crystal & case & functional & height gain of the SiBr$_3$ after 39.58 fs [Å] & height gain of the SiBr$_3$ after 83.3 fs [Å] & height gain of the SiBr$_3$ after 150.87 fs [Å] \\
\hline
initially clean Si(100)-p(2×2) (asymmetric dimers) with 10.2 Br/nm² added & recoil ejection of SiBr3 from the surface, kick along the outward normal to the group SiBr3 as a whole, which has 1 Si-Si bond to the surface and whose Si lies 1.15 Å below the highest atom, 1.18 nm² cell at 0 K, one trajectory after a recoil of 2.69 eV & r2SCAN molecular dynamics & 0.530 & 1.01 & 1.51 \\